Simulation summary

Within r²SCAN, Cs2LiMn(CN)6 (C2/m) is found to have a field gradient Vzz (Cs) of -2.14 ×10²¹ V/m², a field gradient's asymmetry (Cs) of 0.10, a quadrupole coupling size (Cs) of 0.178 MHz, a highest NQR line (Cs) of 0.038 MHz, a field gradient Vzz (Li) of -0.027 ×10²¹ V/m² and a field gradient's asymmetry (Li) of 0.12.

Within r²SCAN, rhombohedral BaHf4(PO4)6 (#148) (temp. 300 K) is found to have a lattice thermal conductivity of 1.2 W/(m K), an isotopically pure lattice thermal conductivity of 1.2 W/(m K), a lattice thermal conductivity in 100 nm grains of 1.1 W/(m K), a lattice thermal diffusivity of 0.63 mm²/s and a heat capacity weighted anharmonic linewidth percent of frequency of 2.8.

Within r²SCAN, monoclinic Pd5Cu (#12) is found to have a Curie temperature of 181 K.

Within r2SCAN + SOC, YTiMnSi2 (I-4m2) is found to have an orbital moments (spins along c, Ti) of -0.017 μB, an orbital moments (spins along c, Mn) of 0.016 μB, an orbital moments (spins along a, Y) of -0.006 μB, an orbital moments (spins along a, Ti) of -0.014 μB and an orbital moments (spins along a, Mn) of 0.011 μB.

Within r2SCAN + SOC, trigonal Rb2GdScS4 (#164) is found to have an orbital moments (spins along a, Gd) of 0.017 μB and an orbital moments (spins along [0.05 0.10 1], Gd) of 0.017 μB.

Within r²SCAN, monoclinic V3Zn4 (#11) is found to have an energy above hull of 93 meV/atom.

triclinic CaAgW2O8 (#2) was studied in r2SCAN shifted to the HSE06 gap, where its direct absorption at 589 nm equals 43 per μm.

Electrons as charge carriers in rhombohedral CaSb2Te4 (#166) was studied in HSE06 + SOC, where its highest power factor over relaxation time (300 K) equals 2.8 ×10¹⁰ W/(m K² s), its highest power factor over relaxation time (600 K) equals 9.2 ×10¹⁰ W/(m K² s) and its highest power factor over relaxation time (900 K) equals 20 ×10¹⁰ W/(m K² s).

Within HSE06 + SOC, the Al0.875In0.125N/Al0.75In0.25N heterojunction on GaN(0001) (remark: the electron barrier from the first layer into the second missed its lab check) is found to have an electron barrier from the first layer into the second of -0.641 eV.

Within r²SCAN, monoclinic Pb2O(SeO4) (#12) is found to have an electron polaron mass of 1.9 m_e.

trigonal GdY2N3 (#164) was studied in r2SCAN + SOC, where its orbital moments (spins along c, Gd) equals 0.011 μB and its orbital moments (spins along a, Gd) equals 0.012 μB.

I41/amd TbVO4(110) on I-42d SiO2(001) was studied in r2SCAN+rVV10, where its work of separation equals 1.16 J/m² and its interface dipole equals -1.15 eV.

Within r²SCAN, the 197Au Mössbauer spectrum of Y3Mg2AgAu2In (Amm2) is found to have a quadrupole splitting (Au) of 2.20 mm/s, a field gradient Vzz (Au) of 20.7 ×10²¹ V/m² and a field gradient's asymmetry (Au) of 0.17.

Within r2SCAN with HSE06 band edges, a Hf atom occupying a Lu lattice site (Hf_Lu) in monoclinic Lu(SeO3)F (#11) (at the defect's most favorable μ limit) is found to have a formation energy with Fermi level at valence band top (charge +1) of -1.59 eV and a formation energy with Fermi level at valence band top (charge 0) of 2.06 eV.

Within r²SCAN, rhombohedral K2Sn(OH)6 (#148) (temp. 300 K) is found to have a heat capacity weighted anharmonic linewidth percent of frequency of 3.2.

BiI3 on In2Se3-down was studied in r2SCAN+rVV10, where its interface dipole equals -0.025 eV.